Calculated properties

Calculations on the gas-phase reaction WF5(OEt) → WF5 + OEt with a collision-limit estimate on ωB97M-V//PBE0-D3(BJ) (remark: not checked against measurements; unsure, as CCSD(T) disagrees) yield an upper bound on log10(k∞/s⁻¹) at 200 °C of -19.6, an upper bound on log10(k∞/s⁻¹) at 300 °C of -12.6 and an upper bound on log10(k∞/s⁻¹) at 400 °C of -7.7.
Calculations on the gas-phase reaction BH3(NH3) → BH3 + NH3 with a collision-limit estimate on PBE0-D3(BJ) (remark: not checked against measurements) yield an upper bound on log10(k∞/s⁻¹) at 200 °C of 3.1, an upper bound on log10(k∞/s⁻¹) at 300 °C of 5.6 and an upper bound on log10(k∞/s⁻¹) at 400 °C of 7.3.
Calculations on the gas-phase reaction Mo(iPr)F5 → MoF5 + iPr with a collision-limit estimate on ωB97M(2)//PBE0-D3(BJ) (remark: not checked against measurements) yield an upper bound on log10(k∞/s⁻¹) at 200 °C of 7.8, an upper bound on log10(k∞/s⁻¹) at 300 °C of 9.9 and an upper bound on log10(k∞/s⁻¹) at 400 °C of 11.4.
Calculations on the gas-phase reaction Hf(OEt)4 → Hf(OEt)3 + OEt with a collision-limit estimate on ωB97M-V//PBE0-D3(BJ) (remark: not checked against measurements) yield an upper bound on log10(k∞/s⁻¹) at 200 °C of -33.7, an upper bound on log10(k∞/s⁻¹) at 300 °C of -24.2 and an upper bound on log10(k∞/s⁻¹) at 400 °C of -17.6.
With a collision-limit estimate on CCSD(T)//PBE0-D3(BJ), we obtain for the gas-phase reaction TaCl(OH)4 → Ta(OH)4 + Cl (remark: not checked against measurements) an upper bound on log10(k∞/s⁻¹) at 200 °C of -30.2, an upper bound on log10(k∞/s⁻¹) at 300 °C of -21.8 and an upper bound on log10(k∞/s⁻¹) at 400 °C of -15.9.
Calculations on the gas-phase reaction GaMe2(OtBu) → GaMe2 + OtBu with a collision-limit estimate on ωB97M-V//PBE0-D3(BJ) (remark: not checked against measurements) yield an upper bound on log10(k∞/s⁻¹) at 200 °C of -24.7, an upper bound on log10(k∞/s⁻¹) at 300 °C of -17.0 and an upper bound on log10(k∞/s⁻¹) at 400 °C of -11.6.
With a collision-limit estimate on ωB97M(2)//PBE0-D3(BJ), we obtain for the gas-phase reaction InHMe2 → InHMe + Me (remark: not checked against measurements) an upper bound on log10(k∞/s⁻¹) at 200 °C of -12.1, an upper bound on log10(k∞/s⁻¹) at 300 °C of -6.8 and an upper bound on log10(k∞/s⁻¹) at 400 °C of -3.1.
With a collision-limit estimate on PBE0-D3(BJ), we obtain for the gas-phase reaction ZrCl4(NMe3) → ZrCl4 + NMe3 (remark: not checked against measurements) an upper bound on log10(k∞/s⁻¹) at 200 °C of 8.3, an upper bound on log10(k∞/s⁻¹) at 300 °C of 10.0 and an upper bound on log10(k∞/s⁻¹) at 400 °C of 11.3.
Calculations on the gas-phase reaction GeH3(vinyl) → GeH3 + vinyl with a collision-limit estimate on CCSD(T)//PBE0-D3(BJ) (remark: not checked against measurements) yield an upper bound on log10(k∞/s⁻¹) at 200 °C of -21.1, an upper bound on log10(k∞/s⁻¹) at 300 °C of -14.2 and an upper bound on log10(k∞/s⁻¹) at 400 °C of -9.4.
Calculations on the gas-phase reaction Hf(NH2)(NMe2)3 → Hf(NH2)(NMe2)2 + NMe2 with a collision-limit estimate on PBE0-D3(BJ) (remark: not checked against measurements) yield an upper bound on log10(k∞/s⁻¹) at 200 °C of -21.4, an upper bound on log10(k∞/s⁻¹) at 300 °C of -14.3 and an upper bound on log10(k∞/s⁻¹) at 400 °C of -9.3.
Calculations on the gas-phase reaction GaCl2(acac) → GaCl(acac) + Cl (acac: acetylacetonato) with a collision-limit estimate on ωB97M(2)//PBE0-D3(BJ) (remark: not checked against measurements) yield an upper bound on log10(k∞/s⁻¹) at 200 °C of -31.0, an upper bound on log10(k∞/s⁻¹) at 300 °C of -22.6 and an upper bound on log10(k∞/s⁻¹) at 400 °C of -16.6.
With a collision-limit estimate on CCSD(T)//PBE0-D3(BJ), we obtain for the gas-phase reaction SiCl2(NMe2)2 → SiCl2(NMe2) + NMe2 (remark: not checked against measurements) an upper bound on log10(k∞/s⁻¹) at 200 °C of -25.3, an upper bound on log10(k∞/s⁻¹) at 300 °C of -17.3 and an upper bound on log10(k∞/s⁻¹) at 400 °C of -11.7.